Within r2SCAN+rVV10, tetragonal Hf0.5Zr0.5O2:Sc,P (P42/nmc, 6.25% Sc and 6.25% P relative to all cations) (zero stress, one Hf14Zr14Sc2P2O64 special quasirandom structure (SQS)) (remark: the tetragonal cell is distorted, and is tetragonal only on average) is found to have a calculated density of 7.716 g cm⁻³.
Within rev-vdW-DF2, an isolated F adatom on the bare RuAl(110) surface (remark: the same calculation in r2SCAN+rVV10 missed its lab check on barriers) is found to have an activation energy for adatom hopping along the easiest direction of 0.057 eV and a second-lowest directional hopping barrier for surface diffusion of 0.661 eV.